Relaxed structures from a DFT study of W substituting for Si at the (211) twin boundary in C11b MoSi2

They can include metastable forms and reference structures, such as a clean host or a free molecule. Learned potentials proposed many of the starting structures, and made any amorphous part.

A slab (Mo54Si107W), relaxed in r2SCAN with the first 27 atoms held:
162
Lattice="9.3072 3.9741 0 -2.8638 7.9482 0 0 0 37.88" pbc="T T F"
Si 3.594 4.459 16.245
Si -1.418 8.433 16.245
Si 5.742 8.433 16.245
Mo 1.453 3.088 16.674
Mo 3.601 7.062 16.674
Mo 5.749 11.036 16.674
Si 1.408 5.668 17.004
Si 8.568 5.668 17.004
Si 3.556 9.642 17.004
Si 2.414 1.414 18.241
Mo 4.373 2.893 18.238
Si -0.395 4.103 18.222
Si 6.764 4.103 18.222
Si 4.562 5.388 18.241
Mo -0.639 6.867 18.238
Mo 6.521 6.867 18.238
Si 1.752 8.077 18.222
Si 6.71 9.362 18.241
Si 1.387 5.667 19.472
Si 8.547 5.667 19.472
Si 3.535 9.641 19.472
Mo 1.431 3.083 19.799
Mo 3.579 7.056 19.799
Mo 5.727 11.031 19.799
Si 3.576 4.454 20.228
Si -1.435 8.428 20.228
Si 5.724 8.428 20.228
Si 2.683 2.36 6.5
Si 4.831 6.334 6.5
Si 6.979 10.309 6.5
Mo 0.69 0.854 6.986
Mo 2.838 4.828 6.986
Mo 4.986 8.802 6.986
Si 0.678 3.494 7.382
Si 7.837 3.494 7.382
Si 2.826 7.468 7.382
Si 0.743 5.978 7.827
Si 7.902 5.978 7.827
Si 2.89 9.952 7.827
Mo -1.429 4.637 8.3
Mo 5.73 4.637 8.3
Mo 0.719 8.611 8.3
Si 3.606 3.222 8.678
Si -1.406 7.196 8.678
Si 5.754 7.196 8.678
Si 1.426 1.8 9.207
Si 3.573 5.774 9.207
Si 5.721 9.748 9.207
Mo 1.433 4.367 9.72
Mo 8.592 4.367 9.72
Mo 3.581 8.341 9.72
Si -0.711 2.967 10.15
Si 6.448 2.967 10.15
Si 1.436 6.941 10.15
Si -0.714 5.509 10.584
Si 6.446 5.509 10.584
Si 1.434 9.483 10.584
Mo 4.308 4.111 11.089
Mo -0.704 8.085 11.089
Mo 6.455 8.085 11.089
Si 2.161 2.712 11.556
Si 4.309 6.686 11.556
Si 6.457 10.66 11.556
Si 0.008 1.28 12.024
Si 2.156 5.254 12.024
Si 4.303 9.228 12.024
Mo 0.008 3.853 12.501
Mo 7.167 3.853 12.501
Mo 2.156 7.827 12.501
Si 5.029 2.457 12.981
Si 0.018 6.431 12.981
Si 7.177 6.431 12.981
Si 5.015 4.999 13.4
Si 0.003 8.973 13.4
Si 7.162 8.973 13.4
Mo 2.876 3.588 13.909
Mo -2.136 7.563 13.909
Mo 5.024 7.563 13.909
Si 0.733 2.193 14.389
Si 2.881 6.167 14.389
Si 5.029 10.141 14.389
Si 0.699 4.724 14.807
Si 7.859 4.724 14.807
Si 2.847 8.698 14.807
Mo 5.726 3.331 15.302
Mo 0.715 7.305 15.302
Mo 7.874 7.305 15.302
Si 3.62 1.927 15.788
Si -1.392 5.902 15.788
Si 5.768 5.902 15.788
Si 3.603 1.923 20.686
Si -1.409 5.896 20.685
Si 5.75 5.896 20.688
Mo 5.707 3.324 21.181
Mo 0.697 7.299 21.181
Mo 7.855 7.298 21.182
Si 0.681 4.716 21.666
Si 7.839 4.715 21.666
Si 2.829 8.69 21.668
Si 0.715 2.184 22.084
Si 2.862 6.16 22.086
Si 5.009 10.132 22.086
Mo 2.854 3.58 22.561
Mo -2.156 7.553 22.561
Mo 5.002 7.554 22.563
Si 4.991 4.991 23.08
Si -0.017 8.967 23.073
Si 7.141 8.966 23.072
Si 5.01 2.449 23.492
Si 0.001 6.425 23.487
Si 7.159 6.422 23.489
Mo -0.006 3.844 23.983
Mo 7.15 3.842 23.984
Mo 2.14 7.822 23.988
Si -0.009 1.264 24.452
Si 2.14 5.246 24.454
Si 4.284 9.215 24.463
Si 2.144 2.705 24.928
Si 4.284 6.679 24.928
Si 6.433 10.646 24.925
Mo 4.282 4.099 25.376
Mo -0.728 8.07 25.373
Mo 6.432 8.074 25.377
Si -0.718 5.497 25.853
Si 6.431 5.496 25.858
Si 1.418 9.478 25.88
Si -0.725 2.945 26.318
Si 6.426 2.95 26.332
Si 1.42 6.942 26.339
Mo 8.575 4.343 26.775
Mo 1.431 4.361 26.778
Mo 3.572 8.327 26.806
Si 1.421 1.771 27.276
Si 3.573 5.744 27.266
Si 5.713 9.724 27.3
Si -1.442 7.166 27.727
Si 5.718 7.188 27.742
Si 3.539 3.181 27.833
Mo -1.429 4.601 28.165
Mo 5.71 4.61 28.165
Mo 0.685 8.603 28.19
Si 0.709 6.041 28.689
Si 7.84 6.002 28.671
Si 2.819 9.996 28.704
Si 0.717 3.46 29.107
Si 7.873 3.452 29.183
Si 2.887 7.448 29.219
Mo 0.688 0.883 29.525
Mo 2.85 4.88 29.566
Mo 5.014 8.852 29.596
Si -2.117 6.198 30.084
Si 5.034 6.223 30.053
Si -0.085 7.715 30.526
Si 7.195 7.684 30.497
W 2.602 2.387 30.591
Si 4.904 3.732 30.566
Mo 0.031 5.044 30.9
Mo 7.142 5.079 30.891
Mo 2.047 9.089 30.92
Si 0.061 2.471 31.405
Si 1.97 6.595 31.394
Si 4.123 10.564 31.368

A slab (Mo54Si107W), relaxed in r2SCAN with the first 27 atoms held:
162
Lattice="9.3072 3.9741 0 -2.8638 7.9482 0 0 0 37.88" pbc="T T F"
Si 3.594 4.459 16.245
Si -1.418 8.433 16.245
Si 5.742 8.433 16.245
Mo 1.453 3.088 16.674
Mo 3.601 7.062 16.674
Mo 5.749 11.036 16.674
Si 1.408 5.668 17.004
Si 8.568 5.668 17.004
Si 3.556 9.642 17.004
Si 2.414 1.414 18.241
Mo 4.373 2.893 18.238
Si -0.395 4.103 18.222
Si 6.764 4.103 18.222
Si 4.562 5.388 18.241
Mo -0.639 6.867 18.238
Mo 6.521 6.867 18.238
Si 1.752 8.077 18.222
Si 6.71 9.362 18.241
Si 1.387 5.667 19.472
Si 8.547 5.667 19.472
Si 3.535 9.641 19.472
Mo 1.431 3.083 19.799
Mo 3.579 7.056 19.799
Mo 5.727 11.031 19.799
Si 3.576 4.454 20.228
Si -1.435 8.428 20.228
Si 5.724 8.428 20.228
Si 2.681 2.358 6.5
Si 4.829 6.332 6.5
Si 6.977 10.306 6.5
Mo 0.689 0.852 6.986
Mo 2.837 4.826 6.986
Mo 4.985 8.8 6.986
Si 0.677 3.492 7.382
Si 7.836 3.492 7.382
Si 2.825 7.466 7.382
Si 0.742 5.976 7.827
Si 7.901 5.976 7.827
Si 2.89 9.95 7.827
Mo -1.43 4.635 8.3
Mo 5.729 4.635 8.3
Mo 0.718 8.609 8.3
Si 3.605 3.22 8.678
Si -1.406 7.194 8.678
Si 5.753 7.194 8.678
Si 1.425 1.798 9.207
Si 3.573 5.772 9.207
Si 5.72 9.746 9.207
Mo 1.432 4.366 9.721
Mo 8.592 4.365 9.721
Mo 3.58 8.34 9.721
Si -0.712 2.965 10.15
Si 6.447 2.965 10.15
Si 1.436 6.939 10.15
Si -0.715 5.507 10.583
Si 6.445 5.507 10.583
Si 1.433 9.481 10.583
Mo 4.307 4.109 11.09
Mo -0.705 8.083 11.09
Mo 6.455 8.083 11.09
Si 2.161 2.71 11.556
Si 4.309 6.684 11.556
Si 6.456 10.658 11.556
Si 0.007 1.279 12.024
Si 2.155 5.253 12.024
Si 4.303 9.227 12.024
Mo 0.007 3.852 12.501
Mo 7.167 3.852 12.501
Mo 2.155 7.826 12.501
Si 5.029 2.456 12.981
Si 0.017 6.43 12.981
Si 7.177 6.43 12.981
Si 5.014 4.998 13.399
Si 0.002 8.972 13.399
Si 7.162 8.972 13.399
Mo 2.875 3.588 13.91
Mo -2.136 7.562 13.909
Mo 5.023 7.562 13.909
Si 0.732 2.192 14.389
Si 2.88 6.166 14.389
Si 5.028 10.14 14.389
Si 0.699 4.723 14.807
Si 7.858 4.723 14.807
Si 2.847 8.697 14.807
Mo 5.726 3.33 15.302
Mo 0.714 7.305 15.302
Mo 7.874 7.304 15.302
Si 3.619 1.927 15.787
Si -1.392 5.901 15.787
Si 5.767 5.901 15.787
Si 3.602 1.923 20.683
Si -1.409 5.898 20.683
Si 5.75 5.897 20.683
Mo 5.707 3.324 21.184
Mo 0.695 7.298 21.184
Mo 7.855 7.299 21.184
Si 0.679 4.716 21.665
Si 7.839 4.716 21.665
Si 2.827 8.689 21.666
Si 0.712 2.186 22.084
Si 2.86 6.16 22.083
Si 5.009 10.134 22.082
Mo 2.853 3.581 22.566
Mo -2.159 7.556 22.565
Mo 5 7.555 22.563
Si 4.992 4.993 23.068
Si -0.019 8.966 23.071
Si 7.139 8.968 23.071
Si 5.009 2.453 23.488
Si -0.002 6.428 23.489
Si 7.157 6.427 23.488
Mo -0.012 3.848 23.986
Mo 7.15 3.849 23.988
Mo 2.139 7.822 23.988
Si -0.01 1.268 24.458
Si 2.133 5.243 24.456
Si 4.286 9.217 24.45
Si 2.132 2.703 24.921
Si 4.284 6.681 24.921
Si 6.433 10.657 24.926
Mo 4.281 4.104 25.383
Mo -0.729 8.077 25.381
Mo 6.427 8.079 25.378
Si -0.726 5.501 25.854
Si 6.436 5.504 25.856
Si 1.419 9.48 25.853
Si -0.728 2.96 26.325
Si 6.44 2.966 26.325
Si 1.429 6.928 26.344
Mo 1.415 4.345 26.786
Mo 8.582 4.359 26.797
Mo 3.579 8.345 26.787
Si 1.405 1.779 27.294
Si 3.558 5.729 27.286
Si 5.722 9.74 27.293
Si 3.556 3.214 27.739
Si -1.441 7.191 27.737
Si 5.702 7.18 27.74
Mo -1.453 4.616 28.171
Mo 5.725 4.605 28.177
Mo 0.704 8.595 28.176
Si 0.69 6.004 28.68
Si 7.864 6.024 28.682
Si 2.855 10.028 28.677
Si 0.716 3.459 29.202
Si 7.901 3.486 29.221
W 2.929 7.448 29.311
Mo 0.723 0.911 29.575
Mo 2.853 4.873 29.6
Mo 5.034 8.882 29.614
Si 2.86 2.26 30.078
Si -2.099 6.241 30.087
Si 5.075 6.203 30.13
Si 4.974 3.744 30.535
Si -0.052 7.724 30.547
Si 7.135 7.716 30.517
Mo -0.03 5.056 30.917
Mo 7.134 5.084 30.915
Mo 2.123 9.062 30.942
Si -0.176 2.589 31.384
Si 4.121 10.603 31.463
Si 1.847 6.594 31.574

A slab (Mo54Si107W), relaxed in r2SCAN with the first 27 atoms held:
162
Lattice="9.3072 3.9741 0 -2.8638 7.9482 0 0 0 37.88" pbc="T T F"
Si 3.594 4.459 16.245
Si -1.418 8.433 16.245
Si 5.742 8.433 16.245
Mo 1.453 3.088 16.674
Mo 3.601 7.062 16.674
Mo 5.749 11.036 16.674
Si 1.408 5.668 17.004
Si 8.568 5.668 17.004
Si 3.556 9.642 17.004
Si 2.414 1.414 18.241
Mo 4.373 2.893 18.238
Si -0.395 4.103 18.222
Si 6.764 4.103 18.222
Si 4.562 5.388 18.241
Mo -0.639 6.867 18.238
Mo 6.521 6.867 18.238
Si 1.752 8.077 18.222
Si 6.71 9.362 18.241
Si 1.387 5.667 19.472
Si 8.547 5.667 19.472
Si 3.535 9.641 19.472
Mo 1.431 3.083 19.799
Mo 3.579 7.056 19.799
Mo 5.727 11.031 19.799
Si 3.576 4.454 20.228
Si -1.435 8.428 20.228
Si 5.724 8.428 20.228
Si 2.681 2.359 6.5
Si 4.829 6.333 6.5
Si 6.977 10.307 6.5
Mo 0.689 0.852 6.987
Mo 2.837 4.827 6.987
Mo 4.984 8.801 6.987
Si 0.677 3.493 7.382
Si 7.836 3.493 7.382
Si 2.824 7.467 7.382
Si 0.741 5.977 7.827
Si 7.901 5.977 7.827
Si 2.889 9.951 7.827
Mo -1.43 4.636 8.3
Mo 5.729 4.636 8.3
Mo 0.718 8.61 8.3
Si 3.605 3.22 8.678
Si -1.407 7.194 8.678
Si 5.753 7.194 8.678
Si 1.425 1.798 9.207
Si 3.572 5.773 9.207
Si 5.72 9.747 9.207
Mo 1.432 4.366 9.721
Mo 8.591 4.366 9.721
Mo 3.58 8.34 9.721
Si -0.712 2.966 10.15
Si 6.447 2.966 10.15
Si 1.435 6.94 10.15
Si -0.715 5.508 10.584
Si 6.444 5.508 10.584
Si 1.433 9.482 10.584
Mo 4.306 4.11 11.09
Mo -0.705 8.084 11.09
Mo 6.454 8.084 11.09
Si 2.161 2.71 11.557
Si 4.308 6.684 11.557
Si 6.456 10.659 11.557
Si 0.007 1.279 12.024
Si 2.155 5.253 12.024
Si 4.303 9.227 12.024
Mo 0.007 3.852 12.501
Mo 7.167 3.852 12.501
Mo 2.155 7.826 12.501
Si 5.029 2.456 12.981
Si 0.017 6.43 12.981
Si 7.176 6.43 12.981
Si 5.014 4.998 13.4
Si 0.002 8.972 13.4
Si 7.162 8.972 13.4
Mo 2.875 3.588 13.91
Mo -2.136 7.562 13.91
Mo 5.023 7.562 13.91
Si 0.732 2.193 14.389
Si 2.88 6.167 14.389
Si 5.028 10.141 14.389
Si 0.699 4.723 14.807
Si 7.858 4.723 14.807
Si 2.847 8.697 14.807
Mo 5.726 3.331 15.302
Mo 0.714 7.305 15.302
Mo 7.874 7.305 15.302
Si 3.619 1.927 15.788
Si -1.392 5.901 15.787
Si 5.767 5.901 15.787
Si 3.602 1.924 20.685
Si -1.409 5.898 20.684
Si 5.75 5.898 20.684
Mo 5.707 3.324 21.182
Mo 0.695 7.299 21.183
Mo 7.855 7.299 21.183
Si 0.679 4.716 21.666
Si 7.839 4.716 21.665
Si 2.827 8.69 21.665
Si 0.713 2.186 22.084
Si 2.861 6.16 22.083
Si 5.008 10.134 22.083
Mo 2.852 3.581 22.564
Mo -2.158 7.557 22.566
Mo 5 7.556 22.563
Si 4.991 4.994 23.07
Si -0.021 8.969 23.073
Si 7.14 8.969 23.07
Si 5.009 2.453 23.487
Si -0.002 6.429 23.489
Si 7.157 6.428 23.488
Mo -0.009 3.85 23.988
Mo 7.149 3.847 23.984
Mo 2.139 7.822 23.986
Si -0.013 1.271 24.457
Si 2.135 5.246 24.458
Si 4.284 9.216 24.458
Si 2.134 2.709 24.927
Si 4.281 6.68 24.924
Si 6.429 10.654 24.924
Mo 4.278 4.102 25.376
Mo -0.727 8.082 25.387
Mo 6.426 8.077 25.374
Si 6.433 5.502 25.849
Si 1.428 9.473 25.844
Si -0.728 5.506 25.855
Si -0.728 2.964 26.333
Si 6.433 2.957 26.324
Si 1.42 6.941 26.34
Mo 1.421 4.366 26.797
Mo 8.578 4.356 26.782
Mo 3.565 8.331 26.797
Si 1.404 1.785 27.283
Si 3.557 5.753 27.294
Si 5.713 9.732 27.294
Si 3.561 3.206 27.735
Si 5.711 7.188 27.73
Si -1.456 7.181 27.764
Mo -1.452 4.616 28.16
Mo 5.701 4.609 28.156
Mo 0.683 8.581 28.206
Si 0.687 6.02 28.69
Si 7.84 6.015 28.67
Si 2.836 9.997 28.678
Si 0.711 3.463 29.177
Si 7.867 3.474 29.174
Si 2.904 7.44 29.216
Mo 0.67 0.932 29.583
Mo 2.858 4.865 29.584
Mo 5.019 8.859 29.575
Si 5.024 6.224 30.056
Si 2.818 2.32 30.199
Si -2.186 6.222 30.163
Si 4.955 3.726 30.499
Si 7.122 7.699 30.488
W -0.113 7.727 30.605
Mo -0.02 5.075 30.901
Mo 7.096 5.068 30.897
Mo 2.095 9.054 30.905
Si 4.142 10.533 31.338
Si -0.219 2.573 31.443
Si 1.994 6.523 31.375
